First-principles data

crystal; space group; functional; first-shell B bond distance (max.) [Å]
AlB₃N₄; Pmm2, no. 25; PBE+D3(BJ); 1.578